Simulation summary

[GGA-PBE] Ta2AsP (Imm2), (010) surface, 6.8 Å film: surface energy = 2.4 J/m²
[GGA-PBE] RuO2 (ruthenium oxide) (P4_2/mnm), (100) surface, d_slab = 4.5 Å (remark: doubtful: it includes the strain energy of another functional's geometry): surface energy = 1.4 J/m²
[GGA-PBE] NiPt (R-3m), (10-10) surface, 6.3 Å film: surface energy = 1.9 J/m²
[MACE-MPA-0 (machine-learned potential)] Sr2PbO4-type Cd2SnO4(010), d_slab = 10.0 Å: surface energy = 0.8 J/m²
[PET-MAD-S 1.6 (machine-learned potential)] SnSeS(110) (Imma), d_slab = 8.1 Å: surface energy = 0.4 J/m²
[PBE+D3] α-quartz GeO2 (P3221), (0001) surface, 7.6 Å film (remark: doubtful: it includes the strain energy of another functional's geometry): surface energy = 1.1 J/m²
[GGA-PBE] YScN2 (yttrium scandium nitride) (C2/m), (010) surface, d_slab = 5.0 Å: surface energy = 2.5 J/m²
[PET-MAD-S 1.6 (machine-learned potential)] ordered Zr0.8Ti0.2C(100) (C2/m), d_slab = 14.2 Å: surface energy = 3.9 J/m²
[r²SCAN] TiRuO4 (titanium ruthenium oxide) (Cmmm), (010) surface, d_slab = 6.7 Å (remark: doubtful: it includes the strain energy of another functional's geometry): surface energy = 0.6 J/m²
[DFT-LDA] ordered Mg0.5Zn0.5O(100) (Pmn2_1), d_slab = 9.9 Å (remark: doubtful: it includes the strain energy of another functional's geometry): surface energy = 1.3 J/m²
[DFT-LDA] rammelsbergite (NiAs2) (Pnnm), (100) surface, 9.3 Å film: surface energy = 1.6 J/m²
[GGA-PBEsol] CoAl5 (P2/m), (001) surface, 19.4 Å film: surface energy = 1.1 J/m²
[GGA-PBE] ScVGe4 (scandium vanadium germanide) (F222), (110) surface, d_slab = 8.8 Å: surface energy = 1.1 J/m²
[GGA-PBEsol] strontiofluorite (SrF2), (311) surface, d_slab = 8.8 Å: surface energy = 1.1 J/m²; vs measured: SrF2 (fluorite, Fm-3m): surface energy = 0.42 J/m² (controlled cleavage)
[PET-OMAD-S (machine-learned potential)] rock-salt TaC (Fm-3m), (110) surface, 14.1 Å film: surface energy = 3.5 J/m²; vs measured: TaC (phase not stated): mean surface energy = 1.29 J/m² (1373 K)
[PET-OMAD-S (machine-learned potential)] CuAgBr2 (copper silver bromide) (R3m), (11-20) surface, d_slab = 6.1 Å: surface energy = 0.0 J/m²